crystal, space group, method, remark, result
iron aluminum silicide (FeAl2Si2), C2/m, DFT-r2SCAN, "metallic, and in good metals electrons carry most of the heat", B/G 1.64; speed of sound (longitudinal) 7.95 km/s; speed of sound (transverse waves) 4.60 km/s; Debye sound velocity vD 5.11 km/s; Debye temperature 632 K; minimum lattice thermal conductivity 1.6 W/(m K)
palladium chromium sulfide (PdCr2S4), Fd-3m, DFT-r2SCAN, -, B/G 5.32
Mg3ZrPt4 intermetallic, P4/mmm, DFT-r2SCAN, -, B/G 2.41
LaCu2Ga2, I4/mmm, DFT-r2SCAN, -, B/G 2.96
Rh5PtGa4 intermetallic, P4/mmm, DFT-r2SCAN, "metallic, and in good metals electrons carry most of the heat", B/G 2.66; speed of sound (longitudinal) 5.23 km/s; speed of sound (transverse waves) 2.61 km/s; Debye sound velocity vD 2.93 km/s; Debye temperature 364 K; minimum lattice thermal conductivity 1.0 W/(m K)
lanthanum nickel aluminum oxide (La3NiAl2O9), P321, r2SCAN+U, -, B/G 2.23
Sr2Ag4In3Al, P-4m2, DFT-r2SCAN, -, B/G 6.52; speed of sound (transverse waves) 1.14 km/s; Debye sound velocity vD 1.29 km/s; Debye temperature 133 K
Ti2NiRh intermetallic, P4/mmm, DFT-r2SCAN, -, B/G 3.60
calcium lanthanum platinum germanide (CaLa2Pt4Ge3), P-4m2, DFT-r2SCAN, -, B/G 7.07; speed of sound (transverse waves) 1.19 km/s; Debye sound velocity vD 1.36 km/s; Debye temperature 147 K
copper aluminum tin selenide (Cu2AlSnSe4), I-42m, DFT-r2SCAN, -, B/G 6.94; speed of sound (transverse waves) 1.31 km/s; Debye sound velocity vD 1.49 km/s; Debye temperature 154 K
Nb6AlSn, Pm-3, DFT-r2SCAN, -, B/G 2.64; speed of sound (transverse waves) 2.80 km/s; Debye sound velocity vD 3.14 km/s; Debye temperature 356 K
Ca2Pt4Ga3Sn intermetallic, P-4m2, DFT-r2SCAN, -, B/G 3.38
V8Rh, I4/mmm, DFT-r2SCAN, "metallic, and in good metals electrons carry most of the heat", B/G 3.94; speed of sound (longitudinal) 6.20 km/s; speed of sound (transverse waves) 2.70 km/s; Debye sound velocity vD 3.05 km/s; Debye temperature 384 K; minimum lattice thermal conductivity 1.2 W/(m K)
calcium rhodium phosphide (CaRh6P4), P-6m2, DFT-r2SCAN, "metallic, and in good metals electrons carry most of the heat", B/G 3.99; minimum lattice thermal conductivity 1.0 W/(m K)